With TASK, we obtain for substitutional C on an O site near the amorphous Al2O3/amorphous InGa3Zn2O8 interface (1.8 Å into the amorphous InGa3Zn2O8 from interface 1) (remark: one site in one model; shallow levels aren't counted; includes a wider rearrangement of the stack; its depth differs with its charge) a stable charge with the Fermi level at the VBM of amorphous InGa3Zn2O8 of 6 e and a stable charge with the Fermi level at the CBM of amorphous InGa3Zn2O8 of 2 e.